DFT results

Al₄Ga₃As₇ [I4̄m2], Sn_Ga (site 1 of 2), 1 in 6
functional: PBEsol
substitution energy: 1.42 eV

Cu3SiTe4 [I-42m], Co substituting for Cu (site 2 of 2), 1 in 12
functional: PBEsol
density of states within about 0.4 eV of the Fermi level: 0.425 states/eV per atom
spin polarisation near the Fermi level: -1.42 %
net spin moment of the cell: 1.854 μB
largest spin moment on one atom: 1.477 μB

Mg2Cd3S3Te2 [Cm], neutral Te vacancy (next to 1 Cd and 3 Mg), 30-atom cell, from the pure elements
functional: HSE06
remark: doubtful: it includes the strain energy of another functional's geometry
formation energy: 3.31 eV

ZnHg₃Se₂Te₂ [R3m], (112̄0) slab, 4.4 Å film
functional: AM05
ionization potential: 5.33 eV

Mo₆Nb₅Ta [Immm], (001) slab, 20.3 Å film
functional: HSE06
computed band gap: 0.00 eV

Zn₄HgMgS₆ [P3m1]
functional: DD-PBE0
computed widest gap near the Fermi level: 2.110 eV
computed gap between filled and empty levels: 2.110 eV

Zr3Pt2PdZn3 [P-62m], (10-10) surface, 12.4 Å film
functional: HSE06
work function: 4.08 eV

Ga₅Ni₄Ru [P4/mmm]
functional: PBEsol
density of states within about 0.2 eV of the Fermi level: 0.475 states/eV per atom
shear modulus (Hill average): 64.12 GPa
Young's modulus (Hill average): 172.3 GPa
elastic constant C11: 224.7 GPa
elastic constant C12: 162.4 GPa
elastic constant C13: 160.0 GPa

tetragonal germanium phosphide [I4mm], (110) slab, 10.0 Å film
functional: HSE06
work function: 4.35 eV

CuAu₂Pd₅ [Pbam], neutral Pd_Cu, 32-atom cell, from the pure elements
functional: SCAN+rVV10
remark: doubtful: it includes the strain energy of another functional's geometry
formation energy: 0.19 eV

ZrHf₄Se₆Te₄ [P3m1]
functional: PBEsol
density of states within about 0.4 eV of the Fermi level: 0.241 states/eV per atom

NiSr₂PoO₆ [C2/m], Se_O (5-fold site), 1 in 18
functional: mBEEF
remark: doubtful: it includes the strain energy of another functional's geometry
substitution energy: 3.78 eV